Compound	Symmetry	System	Theory	Result
tetragonal ZrTaNi2Ge4	P4mm, tetragonal	strained +1.2% in shear between [001] and [100]	r²SCAN	mean density of states in a window of roughly ±0.2 eV centred on EF 0.745 states/eV per atom; E_strained − E_unstrained 0.738 meV/atom; τ_shear 1.290 GPa
trigonal HfZr2SiC4	P3m1, trigonal	-	HSE	theoretical minimum direct band gap 1.681 eV; hole eff. mass (directional harmonic avg.) 1.081 m0
tetragonal Cd4AgAl3	P4/mmm, tetragonal	-	HSE	mean density of states in a window of roughly ±0.2 eV centred on EF 0.306 states/eV per atom
FeCo15Ni4	P4/mmm	-	r²SCAN	magnetization M 1.7 μB/atom